{"formula": "gas-phase ion-pair dissociation e⁻ + C2F5COF → CF2CF2CFO⁺ (rearranged) + F⁻ + e⁻", "case": "parent molecule: pentafluoropropionyl fluoride", "xc": "r²SCAN-D4//ωB97X-D3(BJ)", "remark": "not checked against measurements", "thermochemical threshold Eth(0 K) [eV]": 10.75}
{"formula": "dissociative attachment process e + CoCl(CO)3 → Cl + Co(CO)3⁻ in the gas phase", "xc": "PBE0-D3(BJ)//ωB97X-D3(BJ)", "remark": "not checked against measurements; the double hybrid and the other functionals disagree; a ground state's spin is unsure", "thermochemical threshold Eth(0 K) [eV]": 1.94}
{"formula": "gas-phase ion-pair formation e⁻ + SiH2Et2 → SiH2Et⁻ + C2H5⁺ + e⁻", "xc": "CCSD(T)//ωB97X-D3(BJ)", "remark": "not checked against measurements", "thermochemical threshold Eth(0 K) [eV]": 10.51}
{"formula": "gas-phase ion-pair formation e⁻ + InMe3(PMe3) → InMe3⁻ + PMe3⁺ + e⁻", "xc": "B2GP-PLYP-D3(BJ)//ωB97X-D3(BJ)", "remark": "not checked against measurements", "thermochemical threshold Eth(0 K) [eV]": 8.29}